Computed values

Compound & Symmetry & Case & Theory & Remark & Result \\
\hline
CuPt$_{3}$ & P$\bar{6}$m2, #187 & using the Co$_{3}$Cu cell parameters & DFT-PBEsol & - & N(E) within ~0.2 eV of E$_{F}$ 0.714 states/eV per atom; mean magnitude of the group velocity on the Fermi surface 6.052 10⁵ m/s; intraband plasma frequency ω$_{p}$ (isotropic average) 9.405 eV; ω$_{p}$ (basal plane) 10.10 eV; intraband plasma energy for polarisation parallel to the c axis 7.844 eV; (ρλ)_avg over directions 4.632 10⁻¹⁶ Ω m² \\
C$_{2}$NTi$_{2}$V & P$\bar{3}$m1, #164 & using the HfTi$_{2}$C$_{2}$N cell parameters & TPSS & - & N(E) within ~0.2 eV of E$_{F}$ 0.333 states/eV per atom \\
CInScTa & P6$_{3}$mc, #186 & (0001) biaxial strain, ε = +0.8% & DFT-PBEsol & - & N(E) within ~0.2 eV of E$_{F}$ 0.276 states/eV per atom; strain energy E$_{s}$ 1.875 meV atom⁻¹; direction-averaged in-plane stress σ$_{ip}$ (positive for tension) 2.564 GPa \\
GeMoSi & Fdd2, #43 & - & BLYP & - & N(E) within ~0.2 eV of E$_{F}$ 0.294 states/eV per atom \\
BiNiO$_{3}$ & P4mm, #99 & - & DFT (LDA) & - & N(E) within ~0.2 eV of E$_{F}$ 0.356 states/eV per atom \\
Ta3Ge4Si2 & C222 & +2% uniaxial strain along [001] & DFT-PBEsol & - & N(E) within ~0.2 eV of E$_{F}$ 0.410 states/eV per atom; uniaxial stress (+ tensile, − compressive) 7.716 GPa \\
AgLuPrZn & P4mm, #99 & using the PrScAgZn cell parameters & DFT-r2SCAN & doubtful & N(E) within ~0.2 eV of E$_{F}$ 1.405 states/eV per atom; spin polarization P close to the Fermi level 61.26 %; maximum local spin moment 2.384 μ_B \\
Al$_{4}$CoNi$_{2}$Pt & I4/mmm, #139 & (001) biaxial strain, ε = -1.5% & r2SCAN+rVV10 & - & N(E) within ~0.2 eV of E$_{F}$ 0.338 states/eV per atom; spin polarization P close to the Fermi level -12.69 %; maximum local spin moment 1.362 μ_B \\